First-principles data

Al2SnO5 (#62) was studied in DFT-PBEsol, where its enthalpy of formation equals -2.4 eV/atom.

Ti4VC2N3 (R3m) was studied in TPSS (remark: doubtful: it includes the strain energy of another functional's geometry), where its enthalpy of formation equals -1.4 eV/atom.